hydroxylated α-cristobalite SiO2(101) (single silanols, 4.9 OH/nm²), reaction O-Si(SiCl3)Cl2* + H2 → O-SiH(SiCl3)Cl* + HCl (co-reactant's ligand exchange; following O-H* + Si2Cl6 → O-Si(SiCl3)Cl2* + HCl; the grafted Si is bonded to one O of the surface; SiCl3 = trichlorosilyl), periodic cell with a 1.63 nm² cross section by HSE06-D3(BJ)//r²SCAN+rVV10 (remark: r2SCAN+rVV10 missed its lab check on barriers) -> ΔE‡ relative to the adsorbed reactants 1.99 eV, E_TS relative to the separated reactants 1.90 eV, reverse barrier height measured from the adsorbed product state 1.24 eV, overall ΔE‡ including the desorption step (greatest rise from any state to any that follows it) 1.99 eV